{"formula": "clean Pt(111)", "case": "reaction Ru(acac)2(CO)2 → Ru(acac)2(CO)* + CO* (Ru(acac)2(CO)2 = bis(acetylacetonato)dicarbonylruthenium), 1.67 nm² cell", "xc": "r²SCAN+rVV10", "Ru-C distance at the transition state (a bond that the reaction breaks) [Å]": 2.53, "lower bound on the transition state's imaginary frequency [cm-1]": 144}
{"formula": "Ge(100)-(2×1), with one H on each dimer atom", "case": "reaction Ru(tmm)(CO)3 → Ru(tmm)(CO)2* + CO (Ru(tmm)(CO)3 = tricarbonyl(trimethylenemethane)ruthenium), 1.28 nm² cell", "xc": "r²SCAN+rVV10", "Ru-C distance at the transition state (a bond that the reaction breaks) [Å]": 2.74, "lower bound on the transition state's imaginary frequency [cm-1]": 125}